Within DFT-r2SCAN, a neutral Cd monovacancy (site 3 of 6) in Cd6S5Se in Cm, #8 (vs. pure elements, 36 atoms/cell) is found to have a defect formation energy of 4.4 eV. Within BLYP, the (010) surface of LaCoN3 in C2/m (6.0 Å film) (remark: doubtful: it includes the strain energy of another functional's geometry) is found to have a surface energy σ of 0.7 J/m². Nb at the Zr position (site 1 of 2) in HfZrMoN3 in P-6m2, #187 (on 1 of 8 sublattice sites) was studied in DFT-r2SCAN, where its substitution energy E_sub equals 0.9 eV. Ge substituting for Ga (next to 6 Ga, 3 Nb and 3 V) in Nb3VGa2C2 in P3m1 (1 in 8) was studied in DFT-r2SCAN, where its substitution energy E_sub equals 0.1 eV. Within Stillinger-Weber (force field), CdHg3Te4 in Amm2, #38 is found to have a volume of 36 Å3/atom. The (11-20) surface of ZnReF6 in R-3 (10.3 Å film) was studied in DFT-PBEsol, where its surface energy σ equals 0.7 J/m². Neutral interstitial S in CdZn5S6 in R3, #146 (24-atom supercell) was studied in BLYP, where its theoretical width of the largest electronic gap close to EF equals 1.816 eV and its theoretical HOMO-LUMO gap equals 1.816 eV. Within DFT-r2SCAN, YZn4Ga in Cmmm, #65 is found to have a theoretical energy gap of 0.0 eV.